Computed values

## gas-phase dissociative electron attachment e⁻ + BH2Me → BH2 + CH3⁻
CCSD(T)//ωB97X-D3(BJ) results
remark: not checked against measurements
thermodynamic threshold energy at 0 K: 4.41 eV

## gas-phase dissociation CH2CHO → CH2=C=O + H, parent molecule: vinoxy radical
PBE0-D3(BJ)//ωB97X-D3(BJ) results
remark: not checked against measurements
bond dissociation energy (BDE) at 0 K: 1.54 eV